Simulation summary

| Crystal | Space group | Case | Theory | Calculated electronic band gap [eV] | experiment |
|---|---|---|---|---|---|
| alpha-Ga2O3 | R-3c | +1.6% biaxial strain in the (0001) plane, other dimensions held | HSE06@PBE | 3.98 | unstrained Ga2O3 (α, corundum, R-3c): band gap = 5.1 eV |
| GeSc$_4$Te$_7$ | P$\bar{3}$m1 | - | hybrid DFT (HSE06) | 1.05 | - |
| Th2N2BrCl | P21/m | - | PBE0 | 4.40 | - |
| zirconium oxide | Pca2$_1$ | +1% biaxial strain in the (001) plane | DFT-LDA | 3.80 | unstrained ZrO2 (phase not stated): band gap = 5.8 eV |